Compound	Space group	System	Functional	Result
AuCuIn2O4	C2/m	(010) surface, 8.3 Å film	PBE+D3(BJ)	E<sub>vac</sub> − E<sub>CBM</sub> 4.4 eV
orthorhombic SnTiO<sub>4</sub>	No. 65	-	PBE	theoretical direct band gap 1.642 eV